DFT results

| formula | space group | method | remark | result |
|---|---|---|---|---|
| MgZnF4 | I41md | LDA | doubtful | hole effective mass mh* harmonically averaged over directions 2.738 m₀ |
| ordered CaZr0.5Ti0.5O3 | I4/m | PBE | doubtful | hole effective mass mh* harmonically averaged over directions 0.743 m₀ |
| ordered Na0.5Li0.5Ta0.5Nb0.5O3 | R3 | PBE | - | hole effective mass mh* harmonically averaged over directions 2.954 m₀; Voigt–Reuss–Hill shear modulus 56.39 GPa; E_VRH 142.9 GPa; stiffness matrix element C11 187.4 GPa; stiffness matrix element C12 50.98 GPa; stiffness matrix element C13 60.02 GPa |
| ZrSiC2 | R3m | LDA | - | hole effective mass mh* harmonically averaged over directions 0.760 m₀ |